gaseous RuMe3⁻, singlet, anion of: trimethylruthenium by ωB97X-D3(BJ) → zero-point vibrational energy (ZPVE) 2.811 eV
gaseous TiCp(OMe)⁺, doublet, cation of: (cyclopentadienyl)(methoxo)titanium by ωB97X-D3(BJ) → zero-point vibrational energy (ZPVE) 3.446 eV
gaseous CoCp(OH2), name: aqua(cyclopentadienyl)cobalt by ωB97X-D3(BJ) → zero-point vibrational energy (ZPVE) 2.928 eV
gaseous NHBr⁻, triplet, in loosely held pieces, anion of: bromohydridonitrogen by ωB97X-D3(BJ) → zero-point vibrational energy (ZPVE) 0.257 eV